Calculated properties

rhombohedral PtBi2I (space group R-3m), spin-paired calculation by r2SCAN -> heat of formation -0.31 eV atom⁻¹